Calculated properties

monoclinic PbSn2O3 [P2_1/m], nanosheet, 1L nanosheet / rev-vdW-DF2 / cleavage energy 0.41 J/m2
Bi2OS2 [P4/nmm], sheet, 1 layer / PBE+D3 / cleavage energy 0.67 J/m2
ZrGeTe4 [Cmc21], sheet, 1 layer / PET-OMat-S+D3(BJ) (machine-learned potential) / cleavage energy 0.53 J/m2
monoclinic ZrTiP2Cl2 [Pm], nanosheet, 3 monolayers / r2SCAN+D3(BJ) / cleavage energy 0.37 J/m2
NbSSe [R3m], sheet, 4 layers / rev-vdW-DF2 / cleavage energy 0.46 J/m2
alpha-SnO [P4/nmm], nanosheet, 2 monolayers / DFT (LDA) / cleavage energy 0.49 J/m2
orthorhombic MoSeTe [Pnma], nanosheet, 2 monolayers / rVV10 / cleavage energy 0.44 J/m2
hexagonal In2SeS [P6_3mc], nanosheet, 3 monolayers / rVV10 / cleavage energy 0.32 J/m2
rhombohedral PbSnSe2Te [R3m], nanosheet, 2 monolayers / rVV10 / cleavage energy 0.54 J/m2
trigonal InGaSe2 [P-3m1], nanosheet, 2 monolayers / r2SCAN+D3(BJ) / cleavage energy 0.25 J/m2
claudetite I (As2O3), nanosheet, 2 monolayers / MACE-MPA-0+D3(BJ) (machine-learned potential) / cleavage energy 0.44 J/m2
monoclinic BiSb5Se3Te6 [Cm], nanosheet, 1L nanosheet / PET-OMat-S+D3(BJ) (machine-learned potential) / cleavage energy 0.39 J/m2
CaCdBr4 [C2/m], sheet, 1 layer / DFT (LDA) / cleavage energy 0.14 J/m2
rhombohedral Bi2Te3 [R-3m], nanosheet, 1L nanosheet / MACE-MPA-0+D3(BJ) (machine-learned potential) / cleavage energy 0.49 J/m2
monoclinic WMoTe4 [Cm], nanosheet, 3 monolayers / r2SCAN+D3(BJ) / cleavage energy 0.44 J/m2
4H-GaSe, nanosheet, 2 monolayers / PBE+D3(BJ) / cleavage energy 0.30 J/m2